At the r2SCAN meta-GGA level, Cs2TlBiO4 [I-4] shows a conduction-band effective mass of 1.10 m_e. At the r2SCAN+rVV10 level, GaInTe3 [P2_1/c] shows an energy above hull (E_hull) of 37 meV/atom, an E_coh of 3.00 eV atom⁻¹, a density of 5.61 g/cc and an E_form (SOC) of -0.359 eV atom⁻¹. At the r2SCAN+U level, CaCr4P4O16 [P1] shows an electron effective mass for density of states calculations of 5.7 m_e, an electron effective density of states (Nc) at room temperature of 3.4e+20 per cm³, a splitting between the lowest CB and the next like-spin CB of 0.52 eV, an energy separation to the opposite-spin conduction band minimum of 0.35 eV, a hole effective mass of 9.7 m_e and a m_dh* of 6.5 m_e. According to r2SCAN+U, KCuRhF6 [Imma] has an average volume of potassium atoms by Bader partitioning of 22.4 Å³, an average volume of copper atoms by Bader partitioning of 8.7 Å³, an average volume of rhodium atoms by Bader partitioning of 12.1 Å³ and an average volume of fluorine atoms by Bader partitioning of 14.3 Å³. According to r2SCAN+rVV10, TaZr3Te8 [R-3m] has a R(450 nm) of 26 %, a R(550 nm) of 25 %, a R(633 nm) of 36 % and a R(650 nm) of 39 %. At the r2SCAN+rVV10 level, BiTl2CsBr6 [R3] shows a conduction-band effective mass of 2.40 m_e. According to r2SCAN meta-GGA, Ba2AlO3F [P4/nmm] has an energy above hull (E_hull) of 88 meV/atom, an E_coh of 5.75 eV atom⁻¹ and a density of 5.79 g/cc. At the r2SCAN+rVV10 level, Np2CeK3S6 [C2/m] shows a cell volume per atom of 27.3 Å³ per atom. At the r2SCAN+U level, V7O13 [P1] shows an average volume of vanadium atoms by Bader partitioning of 7.2 Å³ and an average volume of oxygen atoms by Bader partitioning of 11.6 Å³. At the r2SCAN meta-GGA level, Mo4W2TaTi2 [C2/m] shows an elastic constant C11 of 358 GPa, an elastic constant C12 of 140 GPa, an elastic constant C13 of 189 GPa, an elastic constant C22 of 405 GPa, an elastic constant C23 of 151 GPa and an elastic constant C33 of 322 GPa. According to r2SCAN meta-GGA, AlZn2AgO4 [I-42m] has a V_zz(Al) of -1.45 ×10²¹ V/m², an Al quadrupolar asymmetry parameter η_Q of 0.00, a size of the Al NMR quadrupolar coupling C_Q of 5.15 MHz, a highest Al NQR frequency of 1.55 MHz, a V_zz(O) of 3.29 ×10²¹ V/m² and an O quadrupolar asymmetry parameter η_Q of 0.82. According to r2SCAN+U+rVV10, RbV2Br6 [C2/m] has an elastic constant C11 of 40.3 GPa, an elastic constant C12 of 16.9 GPa, an elastic constant C13 of 14.3 GPa, an elastic constant C22 of 43.5 GPa, an elastic constant C23 of 13.7 GPa and an elastic constant C33 of 17.7 GPa.